DFT results

YZn9In2 (R-3m) by DFT (r2SCAN) -> average Y Bader charge 1.61 e, average Zn Bader charge -0.20 e, average In Bader charge 0.07 e